First-principles data

| Crystal | System | Method | Remark | Ga 1s XPS binding energy shift (initial-state approximation) referenced to the mean of all Ga sites in the defect-free film [eV] | Initial-state gallium 1s core-electron binding energy minus that of the same atom without the defect [eV] |
|---|---|---|---|---|---|
| InGaZnO₄ in a low-density amorphous state at 5.53 g/cm³ | Ga atom (bonded to 4 O; 2.07 Å from the defect) at an O vacancy (charge +2; the missing O was bonded to 3 In and 1 Ga; nearest metals Ga at 2.1 Å, In at 2.3 Å, In at 2.6 Å, In at 2.6 Å and Ga at 3.3 Å) | r2SCAN meta-GGA | not checked against measurements; a learned potential made the glass; includes a lasting rearrangement of the glass; without the cell's charged background, about 0.2 eV higher per unit of positive charge; with the core hole its sign may differ | 0.74 | 0.46 |